Calculated properties

r2SCAN with spin–orbit coupling + Boltzmann transport with a constant mean free path gives orthorhombic Ca$_{2}$AgSi$_{3}$ (Fmmm) (crystal structure from r²SCAN, cell edges a, b, c in order of increasing length) (remark: the same calculation in r2SCAN missed its lab check; the mean Hall coefficient's sign depends on the scattering that is assumed; so anisotropic that a polycrystal's value can lie far from the mean) an ordinary weak-field Hall coefficient at 295 K (negative if electron-like) (field along a) of -2.19 ×10⁻¹⁰ m³/C, an ordinary weak-field Hall coefficient at 295 K (negative if electron-like) (field along b) of -16.7 ×10⁻¹⁰ m³/C, an ordinary weak-field Hall coefficient at 295 K (negative if electron-like) (field along c) of 13.6 ×10⁻¹⁰ m³/C and an ordinary weak-field Hall coefficient at 295 K (negative if electron-like) (averaged over directions) of -1.77 ×10⁻¹⁰ m³/C.
LAK + Boltzmann transport with a constant mean free path gives cubic Au$_{3}$Cd (Pm-3m) (crystal structure from r2SCAN) (remark: the same calculation in r2SCAN missed its lab check) an ordinary weak-field Hall coefficient at 295 K (negative if electron-like) of -0.526 ×10⁻¹⁰ m³/C.
LAK + Boltzmann transport with a constant mean free path gives orthorhombic TiNiGe (Pnma) (r2SCAN-relaxed structure, b < a < c) (remark: the same calculation in r2SCAN missed its lab check; so anisotropic that a polycrystal's value can lie far from the mean) an ordinary weak-field Hall coefficient at 295 K (negative if electron-like) (field along a) of -152 ×10⁻¹⁰ m³/C, an ordinary weak-field Hall coefficient at 295 K (negative if electron-like) (field along b) of 54.2 ×10⁻¹⁰ m³/C, an ordinary weak-field Hall coefficient at 295 K (negative if electron-like) (field along c) of 67.9 ×10⁻¹⁰ m³/C and an ordinary weak-field Hall coefficient at 295 K (negative if electron-like) (averaged over directions) of -10.0 ×10⁻¹⁰ m³/C.
r2SCAN with spin–orbit coupling + Boltzmann transport with a constant mean free path predicts that Ta5Ge3 (I4/mcm) (r2SCAN structure) (remark: the same calculation in r2SCAN missed its lab check; the mean Hall coefficient's sign depends on the scattering that is assumed) has an ordinary weak-field Hall coefficient at 295 K (negative if electron-like) (field along a) of -6.21 ×10⁻¹⁰ m³/C, an ordinary weak-field Hall coefficient at 295 K (negative if electron-like) (field along c) of -1.15 ×10⁻¹⁰ m³/C and an ordinary weak-field Hall coefficient at 295 K (negative if electron-like) (averaged over directions) of -4.53 ×10⁻¹⁰ m³/C.
r2SCAN + Boltzmann transport with a constant relaxation time predicts that cubic Pt$_{3}$Ga$_{7}$ (Im-3m) (crystal structure from r2SCAN) (remark: this method missed its lab check on Hall coefficients for a constant mean free path; the mean Hall coefficient's sign depends on the scattering that is assumed) has an ordinary weak-field Hall coefficient at 295 K (negative if electron-like) of -0.062 ×10⁻¹⁰ m³/C.
r2SCAN + Boltzmann transport with a constant mean free path gives orthorhombic pentamagnesium digallide (Ibam) (geometry optimized at the r²SCAN level, axis convention c < a < b) (remark: this method missed its lab check; the mean Hall coefficient's sign depends on the scattering that is assumed; the bands' parts of the mean Hall coefficient nearly cancel, so unequal scattering could change even its sign) an ordinary weak-field Hall coefficient at 295 K (negative if electron-like) (field along a) of -0.407 ×10⁻¹⁰ m³/C, an ordinary weak-field Hall coefficient at 295 K (negative if electron-like) (field along b) of -0.495 ×10⁻¹⁰ m³/C, an ordinary weak-field Hall coefficient at 295 K (negative if electron-like) (field along c) of 1.05 ×10⁻¹⁰ m³/C and an ordinary weak-field Hall coefficient at 295 K (negative if electron-like) (averaged over directions) of 0.051 ×10⁻¹⁰ m³/C.
r2SCAN + Boltzmann transport with a constant relaxation time predicts that orthorhombic Ba$_{2}$BiSb$_{2}$ (Immm) (crystal structure from r²SCAN, cell edges a, b, c in order of increasing length) (remark: this method missed its lab check on Hall coefficients for a constant mean free path; without dispersion, so weakly bound layers or chains may lie too far apart; a component's sign depends on the scattering that is assumed; so anisotropic that a polycrystal's value can lie far from the mean) has an ordinary weak-field Hall coefficient at 295 K (negative if electron-like) (field along a) of -3.57 ×10⁻¹⁰ m³/C, an ordinary weak-field Hall coefficient at 295 K (negative if electron-like) (field along b) of 13.9 ×10⁻¹⁰ m³/C, an ordinary weak-field Hall coefficient at 295 K (negative if electron-like) (field along c) of 7.06 ×10⁻¹⁰ m³/C and an ordinary weak-field Hall coefficient at 295 K (negative if electron-like) (averaged over directions) of 5.79 ×10⁻¹⁰ m³/C.
r2SCAN with spin–orbit coupling + Boltzmann transport with a constant relaxation time gives ZrRhSn (P-62c) (r2SCAN structure) (remark: the same calculation in r2SCAN missed its lab check on Hall coefficients for a constant mean free path; so anisotropic that a polycrystal's value can lie far from the mean) an ordinary weak-field Hall coefficient at 295 K (negative if electron-like) (field along a) of -7.71 ×10⁻¹⁰ m³/C, an ordinary weak-field Hall coefficient at 295 K (negative if electron-like) (field along c) of -3.39 ×10⁻¹⁰ m³/C and an ordinary weak-field Hall coefficient at 295 K (negative if electron-like) (averaged over directions) of -6.27 ×10⁻¹⁰ m³/C.
PBEsol + Boltzmann transport with a constant mean free path predicts that tetragonal SrNi$_{2}$As$_{2}$ (I4/mmm) (crystal structure from r2SCAN) (remark: the same calculation in r2SCAN missed its lab check; so anisotropic that a polycrystal's value can lie far from the mean) has an ordinary weak-field Hall coefficient at 295 K (negative if electron-like) (field along a) of 0.292 ×10⁻¹⁰ m³/C, an ordinary weak-field Hall coefficient at 295 K (negative if electron-like) (field along c) of -0.128 ×10⁻¹⁰ m³/C and an ordinary weak-field Hall coefficient at 295 K (negative if electron-like) (averaged over directions) of 0.152 ×10⁻¹⁰ m³/C.
LAK + Boltzmann transport with a constant relaxation time gives covellite copper monosulfide (crystal structure from r2SCAN) (remark: the same calculation in r2SCAN missed its lab check on Hall coefficients for a constant mean free path; so anisotropic that a polycrystal's value can lie far from the mean) an ordinary weak-field Hall coefficient at 295 K (negative if electron-like) (field along a) of 4.02 ×10⁻¹⁰ m³/C, an ordinary weak-field Hall coefficient at 295 K (negative if electron-like) (field along c) of 6.59 ×10⁻¹⁰ m³/C and an ordinary weak-field Hall coefficient at 295 K (negative if electron-like) (averaged over directions) of 4.88 ×10⁻¹⁰ m³/C.
LAK + Boltzmann transport with a constant relaxation time predicts that monoclinic Ni$_{4}$Au$_{2}$Si$_{7}$ (C2/m) (r2SCAN-relaxed structure, b < c < a) (remark: the same calculation in r2SCAN missed its lab check on Hall coefficients for a constant mean free path; so anisotropic that a polycrystal's value can lie far from the mean) has an ordinary weak-field Hall coefficient at 295 K (negative if electron-like) (averaged over directions) of 8.17 ×10⁻¹⁰ m³/C.
r2SCAN + Boltzmann transport with a constant relaxation time gives tetragonal LaAl$_{4}$ (I4/mmm) (crystal structure from r2SCAN) (remark: this method missed its lab check on Hall coefficients for a constant mean free path) an ordinary weak-field Hall coefficient at 295 K (negative if electron-like) (field along a) of 3.06 ×10⁻¹⁰ m³/C, an ordinary weak-field Hall coefficient at 295 K (negative if electron-like) (field along c) of 6.00 ×10⁻¹⁰ m³/C and an ordinary weak-field Hall coefficient at 295 K (negative if electron-like) (averaged over directions) of 4.04 ×10⁻¹⁰ m³/C.
r2SCAN + Boltzmann transport with a constant mean free path gives Tl (Fm-3m) (r2SCAN structure) (remark: this method missed its lab check; the lattice has imaginary phonons at 295 K in one or more functionals) an ordinary weak-field Hall coefficient at 295 K (negative if electron-like) of 0.920 ×10⁻¹⁰ m³/C.
r2SCAN + Boltzmann transport with a constant mean free path gives tetragonal HfGeTe (P4/nmm) (crystal structure from r2SCAN) (remark: this method missed its lab check; so anisotropic that a polycrystal's value can lie far from the mean) an ordinary weak-field Hall coefficient at 295 K (negative if electron-like) (field along a) of -13.5 ×10⁻¹⁰ m³/C, an ordinary weak-field Hall coefficient at 295 K (negative if electron-like) (field along c) of 0.857 ×10⁻¹⁰ m³/C and an ordinary weak-field Hall coefficient at 295 K (negative if electron-like) (averaged over directions) of -8.71 ×10⁻¹⁰ m³/C.
PBEsol + Boltzmann transport with a constant relaxation time predicts that hexagonal LuNiP (P6$_{3}$/mmc) (crystal structure from r2SCAN) (remark: the same calculation in r2SCAN missed its lab check on Hall coefficients for a constant mean free path) has an ordinary weak-field Hall coefficient at 295 K (negative if electron-like) (field along a) of -1.11 ×10⁻¹⁰ m³/C, an ordinary weak-field Hall coefficient at 295 K (negative if electron-like) (field along c) of 8.96 ×10⁻¹⁰ m³/C and an ordinary weak-field Hall coefficient at 295 K (negative if electron-like) (averaged over directions) of 2.25 ×10⁻¹⁰ m³/C.
HSE06 + Boltzmann transport with a constant mean free path gives Lu5Sn3 (P63/mcm) (r2SCAN structure) (remark: the same calculation in r2SCAN missed its lab check; may not be converged) an ordinary weak-field Hall coefficient at 295 K (negative if electron-like) (field along a) of -7.52 ×10⁻¹⁰ m³/C, an ordinary weak-field Hall coefficient at 295 K (negative if electron-like) (field along c) of -9.57 ×10⁻¹⁰ m³/C and an ordinary weak-field Hall coefficient at 295 K (negative if electron-like) (averaged over directions) of -8.20 ×10⁻¹⁰ m³/C.
LAK + Boltzmann transport with a constant relaxation time predicts that B2 ZrRu (crystal structure from r2SCAN) (remark: the same calculation in r2SCAN missed its lab check on Hall coefficients for a constant mean free path) has an ordinary weak-field Hall coefficient at 295 K (negative if electron-like) of 3.88 ×10⁻¹⁰ m³/C.
HSE06 + Boltzmann transport with a constant relaxation time predicts that orthorhombic La$_{5}$Ni$_{2}$Al$_{3}$ (Cmcm) (r2SCAN-relaxed structure, b < c < a) (remark: the same calculation in r2SCAN missed its lab check on Hall coefficients for a constant mean free path; the mean Hall coefficient's sign depends on the scattering that is assumed) has an ordinary weak-field Hall coefficient at 295 K (negative if electron-like) (field along a) of -0.035 ×10⁻¹⁰ m³/C, an ordinary weak-field Hall coefficient at 295 K (negative if electron-like) (field along b) of -8.92 ×10⁻¹⁰ m³/C, an ordinary weak-field Hall coefficient at 295 K (negative if electron-like) (field along c) of 3.71 ×10⁻¹⁰ m³/C and an ordinary weak-field Hall coefficient at 295 K (negative if electron-like) (averaged over directions) of -1.75 ×10⁻¹⁰ m³/C.
HSE06 + Boltzmann transport with a constant relaxation time predicts that monoclinic PtIn (C2/m) (r2SCAN-relaxed structure, b < c < a) (remark: the same calculation in r2SCAN missed its lab check on Hall coefficients for a constant mean free path; so anisotropic that a polycrystal's value can lie far from the mean) has an ordinary weak-field Hall coefficient at 295 K (negative if electron-like) (averaged over directions) of 1.55 ×10⁻¹⁰ m³/C.
LAK + Boltzmann transport with a constant mean free path gives tetragonal CoPdP (P4/nmm) (crystal structure from r2SCAN) (remark: the same calculation in r2SCAN missed its lab check; the mean Hall coefficient's sign depends on the scattering that is assumed) an ordinary weak-field Hall coefficient at 295 K (negative if electron-like) (field along a) of -13.9 ×10⁻¹⁰ m³/C, an ordinary weak-field Hall coefficient at 295 K (negative if electron-like) (field along c) of -13.1 ×10⁻¹⁰ m³/C and an ordinary weak-field Hall coefficient at 295 K (negative if electron-like) (averaged over directions) of -13.6 ×10⁻¹⁰ m³/C.
LAK + Boltzmann transport with a constant mean free path gives 1T'-TaTe2 (C2/m) (r2SCAN structure, axes b < c < a) (remark: the same calculation in r2SCAN missed its lab check; without dispersion, so weakly bound layers or chains may lie too far apart; so anisotropic that a polycrystal's value can lie far from the mean) an ordinary weak-field Hall coefficient at 295 K (negative if electron-like) (averaged over directions) of -6.36 ×10⁻¹⁰ m³/C.
r2SCAN with spin–orbit coupling + Boltzmann transport with a constant mean free path predicts that BaAu2Sb2 (P21/m) (r2SCAN structure, axes b < a < c) (remark: the same calculation in r2SCAN missed its lab check; without dispersion, so weakly bound layers or chains may lie too far apart; so anisotropic that a polycrystal's value can lie far from the mean) has an ordinary weak-field Hall coefficient at 295 K (negative if electron-like) (averaged over directions) of 0.823 ×10⁻¹⁰ m³/C.
r2SCAN + Boltzmann transport with a constant mean free path gives hexagonal MgIr$_{2}$ (P6$_{3}$/mmc) (crystal structure from r2SCAN) (remark: this method missed its lab check) an ordinary weak-field Hall coefficient at 295 K (negative if electron-like) (field along a) of 2.63 ×10⁻¹⁰ m³/C, an ordinary weak-field Hall coefficient at 295 K (negative if electron-like) (field along c) of 2.02 ×10⁻¹⁰ m³/C and an ordinary weak-field Hall coefficient at 295 K (negative if electron-like) (averaged over directions) of 2.43 ×10⁻¹⁰ m³/C.
LAK + Boltzmann transport with a constant mean free path gives orthorhombic Y$_{3}$WB$_{7}$ (Cmcm) (r2SCAN-optimized geometry with lattice parameters a < c < b) (remark: the same calculation in r2SCAN missed its lab check) an ordinary weak-field Hall coefficient at 295 K (negative if electron-like) (field along a) of -33.0 ×10⁻¹⁰ m³/C, an ordinary weak-field Hall coefficient at 295 K (negative if electron-like) (field along b) of -68.3 ×10⁻¹⁰ m³/C, an ordinary weak-field Hall coefficient at 295 K (negative if electron-like) (field along c) of -5.74 ×10⁻¹⁰ m³/C and an ordinary weak-field Hall coefficient at 295 K (negative if electron-like) (averaged over directions) of -35.7 ×10⁻¹⁰ m³/C.